Calculated properties

| Formula | Space group | System | Method | Remark | Surface energy σ [J m⁻²] |
|---|---|---|---|---|---|
| TaHf2C3 | I4/mmm | (001) facet, t_film = 6.8 Å | PBEsol | - | 1.94 |
| MoNb | Cmmm | (010) facet, t_film = 4.5 Å | PET-OMAD-S (machine-learned potential) | - | 2.50 |
| zinc-blende NbN | - | (110) facet, t_film = 13.5 Å | PBE | - | 0.30 |
| RbInBr4 | P21/c | (010) surface, 10.8 Å film | PBEsol | - | 0.02 |
| SiGeC2 | P4/mmm | (110) facet, t_film = 4.2 Å | MACE-MPA-0 (machine-learned potential) | - | 0.36 |
| CSi3 | R3m | (11-20) facet, t_film = 8.3 Å | Tersoff (force field) | - | 0.89 |
| HgCdTe2 | Pmn2_1 | (100) facet, t_film = 6.9 Å | TPSS | doubtful: it includes the strain energy of another functional's geometry | 0.11 |
| Pb2Mo | P6_222 | (0001) facet, t_film = 7.6 Å | PBEsol | - | 0.89 |
| TlAs | F-43m | (110) facet, t_film = 11.2 Å | r²SCAN | doubtful: it includes the strain energy of another functional's geometry | 0.38 |
| D0a Ni3Mo | - | (100) facet, t_film = 6.4 Å | PW91 | - | 2.44 |
| Zn2SSe | P6_3mc | (10-10) facet, t_film = 6.8 Å | PET-OMat-S+D3(BJ) (machine-learned potential) | - | 0.64 |
| NiRuHf2 | P4/mmm | (110) facet, t_film = 4.5 Å | MACE-MPA-0 (machine-learned potential) | - | 1.68 |